{"compound": "SrPbCdO2Br2", "space_group": "Cm", "method": "SevenNet-l3i5 (machine-learned potential)", "modulus of rigidity (Hill average) [GPa]": 13.95, "Young's modulus (Voigt–Reuss–Hill average) [GPa]": 36.64, "Hill-averaged Poisson ratio": 0.313, "longitudinal wave velocity of the polycrystalline aggregate [km s⁻¹]": 2.958, "isotropic aggregate VS [km s⁻¹]": 1.543, "θD from elastic constants [K]": 177.6}
{"compound": "Cd4SSe2Te", "space_group": "P-4m2", "method": "HSE", "computed Eg^dir [eV]": 1.396}
{"compound": "CaIn2SnO6", "space_group": "R3", "method": "HSE06+BSE", "n at 589 nm including e–h interaction": 2.098}
{"compound": "LiLuSeTe", "space_group": "P3m1", "method": "r²SCAN", "volume per atom [Å^3/atom]": 27.3}